Computed values

PBEsol gives Ge substituting for Ga (site 1 of 3) in Sr2Pt3AuGa4 in C222 (1 in 12) a near-Fermi-level density of states (DOS, window half-width ≈ 0.4 eV) of 0.478 states/eV per atom.
PBEsol gives a neutral Si-on-Ni antisite in orthorhombic NiTiSi (supercell size: 24 atoms) a near-Fermi-level density of states (DOS, window half-width ≈ 0.4 eV) of 0.576 states/eV per atom.